Calculated properties

compound & space group & case & method & result \\
\hline
KNbO3 & Pm-3m & +2% biaxial strain in the (001) plane, other dimensions held & DFT (PBEsol) & mean nearest-neighbor separation 2.180 Å; smallest first-neighbour distance of niobium 1.993 Å; maximum first-shell Nb–neighbour separation r_max 2.033 Å \\
MnCoPt₆ & P4mm, No. 99 & +1.5% uniaxial strain along [100], other dimensions held & DFT (PBEsol) & mean nearest-neighbor separation 2.713 Å; smallest first-neighbour distance of cobalt 2.689 Å; maximum first-shell Co–neighbour separation r_max 2.750 Å \\
Te₂V₂O₉ & Fdd2, No. 43 & +2% biaxial strain in the (001) plane, other dimensions held & DFT (PBE) & mean nearest-neighbor separation 1.790 Å; smallest first-neighbour distance of vanadium 1.620 Å; maximum first-shell V–neighbour separation r_max 2.108 Å \\
BaPbTi2O6 & P4/mmm & on the lattice of BaPbHf2O6 & DFT (PBEsol) & mean nearest-neighbor separation 2.224 Å; Ti-site bond length averaged over the 6 nearest neighbours 2.066 Å \\